First-principles data

## layered hexagonal aluminum nitride (P6₃/mmc), +1.5% biaxial strain in the (10-10) plane, other dimensions held
DFT (r2SCAN) results
energy relative to the unstrained structure: 6.523 meV atom⁻¹
⟨σ∥⟩ (tension positive): 6.947 GPa

## magnesium oxide, +4.5% biaxial strain in the (111) plane, other dimensions held
LAK results
energy relative to the unstrained structure: 45.27 meV atom⁻¹
⟨σ∥⟩ (tension positive): 16.64 GPa

## NaGe₅ (P4̄2₁m), +1% uniaxial strain along [110]
DFT-PBEsol results
remark: doubtful
energy relative to the unstrained structure: 0.799 meV atom⁻¹

## TiWSi₄ (Amm2), -3.6% biaxial strain in the (001) plane, other dimensions held
DFT (r2SCAN) results
remark: doubtful
energy relative to the unstrained structure: 47.06 meV atom⁻¹

## MnFePtNi (P4mm), -2.4% biaxial strain in the (110) plane, other dimensions held
DFT-PBEsol results
remark: doubtful
energy relative to the unstrained structure: 21.84 meV atom⁻¹

## Ba2ZnBi2 (Ibam), +3% biaxial strain in the (010) plane
DFT-PBE results
energy relative to the unstrained structure: 12.50 meV atom⁻¹
⟨σ∥⟩ (tension positive): 1.623 GPa

## La₄MnFe₃Si₄ (P4̄m2), +1.5% biaxial strain in the (110) plane
MACE-MPA-0 (machine-learned potential) results
energy relative to the unstrained structure: 3.087 meV atom⁻¹
⟨σ∥⟩ (tension positive): 1.601 GPa

## W₄MoN₅ (P6̄m2), +0.5% uniaxial strain along [0001]
MACE-MPA-0 (machine-learned potential) results
energy relative to the unstrained structure: 0.647 meV atom⁻¹
axial stress under uniaxial loading (tensile positive): 4.164 GPa

## TiCoNiSi₆ (P3m1), +2% uniaxial strain along [1-100], other dimensions held
DFT-PBEsol results
energy relative to the unstrained structure: 3.878 meV atom⁻¹
axial stress under uniaxial loading (tensile positive): 4.643 GPa

## CuGaSSe (Cc), +1.5% biaxial strain in the (001) plane, other dimensions held
DFT-PBE results
energy relative to the unstrained structure: 4.135 meV atom⁻¹
⟨σ∥⟩ (tension positive): 2.048 GPa

## DyHf2Zr (Pmm2), +4.5% shear strain between [010] and [100]
MACE-MPA-0 (machine-learned potential) results
energy relative to the unstrained structure: 6.563 meV atom⁻¹
shear component of the stress tensor: 1.901 GPa

## YSc₂In₂N₅ (R3̄m), -1% biaxial strain in the (0001) plane
DFT-PBE results
energy relative to the unstrained structure: 3.309 meV atom⁻¹
⟨σ∥⟩ (tension positive): -4.142 GPa

## TaMo₅ (Cmmm), +1% biaxial strain in the (001) plane
DFT-PBE results
energy relative to the unstrained structure: 4.667 meV atom⁻¹
⟨σ∥⟩ (tension positive): 4.754 GPa

## W₃MoS₄Se₄ (P3m1), -3% biaxial strain in the (0001) plane, other dimensions held
PBE+D3(BJ) results
energy relative to the unstrained structure: 30.67 meV atom⁻¹
⟨σ∥⟩ (tension positive): -9.186 GPa

## NbPS (Immm), +1.5% uniaxial strain along [100]
MACE-MPA-0 (machine-learned potential) results
energy relative to the unstrained structure: 1.469 meV atom⁻¹
axial stress under uniaxial loading (tensile positive): 1.923 GPa

## YRe₂SiC (Cmcm), -2% biaxial strain in the (001) plane
DFT-PBE results
remark: doubtful
energy relative to the unstrained structure: 14.78 meV atom⁻¹

## HfZrSi2O8 (I-4m2), -3% biaxial strain in the (001) plane
MACE-MPA-0 (machine-learned potential) results
energy relative to the unstrained structure: 25.07 meV atom⁻¹
⟨σ∥⟩ (tension positive): -12.78 GPa

## MgZnSe2 (P3m1), +1.6% biaxial strain in the (0001) plane
DFT-PBEsol results
energy relative to the unstrained structure: 3.478 meV atom⁻¹
⟨σ∥⟩ (tension positive): 1.484 GPa

## titanium dioxide (Pnma), +2.25% shear strain between [100] and [001]
PET-OMat-S (machine-learned potential) results
energy relative to the unstrained structure: 0.598 meV atom⁻¹
shear component of the stress tensor: 0.478 GPa

## Nb₃WO₈ (P2/m), -1% uniaxial strain along [010]
PET-MAD-S 1.6 (machine-learned potential) results
energy relative to the unstrained structure: 0.914 meV atom⁻¹
axial stress under uniaxial loading (tensile positive): -2.570 GPa

## MoTeO₆ (Pmn2₁), -1% biaxial strain in the (010) plane
rev-vdW-DF2 results
energy relative to the unstrained structure: 2.051 meV atom⁻¹
⟨σ∥⟩ (tension positive): -2.572 GPa

## Bi₃SbTe₆, 2D form, +1% biaxial strain in its plane
PET-OMat-S (machine-learned potential) results
energy relative to the unstrained structure: 1.277 meV atom⁻¹
average in-plane stress (tensile positive): 0.595 N/m

## ScGaZnO₄ (R3m), -4.5% uniaxial strain along [11-20], other dimensions held
PET-OMat-S (machine-learned potential) results
energy relative to the unstrained structure: 20.14 meV atom⁻¹
axial stress under uniaxial loading (tensile positive): -12.72 GPa

## ZrTiSi2 (Pmn21), -3% uniaxial strain along [100]
PET-OMat-S (machine-learned potential) results
energy relative to the unstrained structure: 7.629 meV atom⁻¹
axial stress under uniaxial loading (tensile positive): -5.124 GPa

## Ge₂BiGaTe₅ (P3m1), -4.5% biaxial strain in the (0001) plane
rev-vdW-DF2 results
energy relative to the unstrained structure: 29.95 meV atom⁻¹
⟨σ∥⟩ (tension positive): -3.656 GPa

## MgCd₂Zn₃Se₆ (P31m), +2.4% uniaxial strain along [1-100]
PET-OMAD-S+D3(BJ) (machine-learned potential) results
energy relative to the unstrained structure: 2.060 meV atom⁻¹
axial stress under uniaxial loading (tensile positive): 1.146 GPa

## Sr₂PbTi₃O₉ (P4/mmm), +1% biaxial strain in the (001) plane, other dimensions held
DFT-PBE results
energy relative to the unstrained structure: 2.704 meV atom⁻¹
⟨σ∥⟩ (tension positive): 3.822 GPa

## InSn (P63/mmc), +1% biaxial strain in the (11-20) plane, other dimensions held
MACE-MPA-0 (machine-learned potential) results
energy relative to the unstrained structure: 1.378 meV atom⁻¹
⟨σ∥⟩ (tension positive): 0.720 GPa

## Sn4SiGe5 (Imm2), -1.5% biaxial strain in the (001) plane
GFN1-xTB (tight binding) results
energy relative to the unstrained structure: 3.001 meV atom⁻¹
⟨σ∥⟩ (tension positive): -1.185 GPa

## Mg2SSe (P-4m2), +1.6% uniaxial strain along [001]
DFT-PBEsol results
energy relative to the unstrained structure: 0.491 meV atom⁻¹
axial stress under uniaxial loading (tensile positive): 0.428 GPa

## In₂GeSiO₇ (Cm), +1.5% biaxial strain in the (001) plane
DFT-PBE results
energy relative to the unstrained structure: 2.671 meV atom⁻¹
⟨σ∥⟩ (tension positive): 2.420 GPa

## Ta₂Nb₂CN₃ (P3m1), +1.5% biaxial strain in the (0001) plane, other dimensions held
PET-OMat-S (machine-learned potential) results
energy relative to the unstrained structure: 11.30 meV atom⁻¹
⟨σ∥⟩ (tension positive): 10.68 GPa